Simulation summary

We ran r2SCAN on r2SCAN+rVV10 geometries on a surface Ga atom (bonded to 3 As, and to Cl of the adsorbate; 0.6 Å below the adsorbate-free surface's top heavy atom) beside intact adsorbed Cl2 on bare GaAs(110) (coverage 0.74 per nm²) (remark: at best metastable, as a reacted form is lower) and found that its Bader charge of Ga (ground state) is 0.78 e and its Bader charge of Ga (with the core hole, counting its charge) is 0.72 e.
We ran r2SCAN on r2SCAN+rVV10 geometries on a surface Ga atom (bonded to 3 O, and to F of the adsorbate; 0.3 Å below the adsorbate-free surface's top heavy atom; one of 2 alike) beside reacted SiF4 (split into F3Si (on Ga and O) and F (on Ga)) on bare (010) β-Ga₂O₃ (0.73 nm⁻² coverage) (remark: the surface is metastable, as it has a lower form; other products may be lower) and found that its Bader charge of Ga (ground state) is 1.87 e, its Bader charge of Ga (with the core hole, counting its charge) is 2.25 e and its range of the initial-state Ga 2p3/2 shifts over the like atoms (highest less lowest) is 0.13 eV.